formula; space group; case; method; remark; result; observed
KHfAsSe; No. 160; -; r2SCAN meta-GGA; -; magnetization M 0.0 μ_B/atom; -
ordered Mg0.7Zn0.3O; No. 65; -; HSE06 hybrid DFT; -; "calculated min. direct gap 5.20 eV; mass per unit volume 4.63 g/cc; formation energy with respect to competing phases 37 meV atom⁻¹"; -
NdPbGe; No. 63; -; r2SCAN meta-GGA; -; "modulus of rigidity 33 GPa; Young's modulus 83 GPa"; -
TiNiCu2; No. 59; (001) face, no spin; r2SCAN meta-GGA; -; E_vac − E_F 4.6 eV; -
Ti3MoC4; No. 194; (10-10) face; r2SCAN meta-GGA; -; E_vac − E_F 3.9 eV; -
RbSbTe2; R-3m; -; r²SCAN+rVV10; -; formation energy per atom -0.6 eV atom⁻¹; -
Ba2ScReO6; Fm-3m; -; r2SCAN meta-GGA; -; magnetization M 0.0 μ_B/atom; -
RbNa2CaPd6B2; P6/mmm; -; r2SCAN meta-GGA; -; volume per atom 18 Å^3/atom; -
Ca2Bi2O7; No. 15; -; r2SCAN meta-GGA; -; formation energy per atom -1.9 eV atom⁻¹; -
Hf3GeO8; No. 215; -; r2SCAN meta-GGA; -; static k value 20; -
PbZn11S12; No. 5; -; r²SCAN+rVV10; -; formation energy per atom -0.9 eV atom⁻¹; -
ordered ScHf0.5Ti0.5Os2; No. 139; -; r2SCAN meta-GGA; -; bulk modulus B 214 GPa; -
WPtSi4; No. 64; -; r2SCAN meta-GGA; -; volume per atom 15 Å^3/atom; -
Y4Zr5W2C8; P2/m; -; r2SCAN meta-GGA; -; magnetization M 0.0 μ_B/atom; -
K3Sr2NbO6; No. 70; -; r2SCAN meta-GGA; -; volume per atom 16 Å^3/atom; -
RhAsSe; No. 33; -; r²SCAN+rVV10; -; "mass per unit volume 8.09 g/cc; formation energy with respect to competing phases 19 meV atom⁻¹; cohesive energy 4.52 eV atom⁻¹"; RhAsSe (pyrite-type derivative): density = 8.16 g/cm³ (298 K, X-ray density)
RaBa4O5; No. 194; -; r²SCAN+rVV10; -; formation energy per atom -2.8 eV atom⁻¹; -
Mg3AsN; No. 167; -; r2SCAN meta-GGA; -; "mass per unit volume 3.61 g/cc; formation energy with respect to competing phases -35 meV atom⁻¹; cohesive energy 3.45 eV atom⁻¹"; -
Mg5In2Ga4O8(PO4)4; No. 12; H at an interstitial site; the study of a defect in DD-RSH-CAM (with r²SCAN's lattice and size correction); -; "DD-RSH-CAM donor transition level below the conduction band minimum 0.83 eV; DD-RSH-CAM acceptor transition level of the defect relative to the valence band maximum 6.23 eV; distance of the deepest charge transition level from the closer band edge, calculated with DD-RSH-CAM 0.83 eV; DD-RSH-CAM formation energy of H_i⁺ at the VBM referenced to H2 gas -4.51 eV"; -
SrBi6O4(PO4)4; P-1; (101) surface; r2SCAN meta-GGA; -; specific surface energy 0.7 J/m²; -
Mg3Co2; P4/mbm; -; r2SCAN meta-GGA; -; magnetization M 0.6 μ_B/atom; -
Ta3MoS6; No. 182; (0001) face, slab: large; r2SCAN meta-GGA; -; hydrogen adsorption energy calculated with the r²SCAN functional -0.50 eV; -
HoInO3; No. 62; -; r2SCAN meta-GGA; 4f moments left out; magnetization M 0.0 μ_B/atom; -
GeSBrCl; No. 33; -; r2SCAN meta-GGA; -; bulk modulus B 6 GPa; -